First-principles data

compound & space group & method & barium 5d density of states at the Fermi energy per eV per barium atom & zinc 3d density of states at the Fermi energy per eV per zinc atom & arsenic 4s density of states at the Fermi energy per eV per arsenic atom & arsenic 4p density of states at the Fermi energy per eV per arsenic atom \\
\hline
BaZnAs & C2/m & r²SCAN+rVV10 & 0.090 & 0.001 & 0.005 & 0.031 \\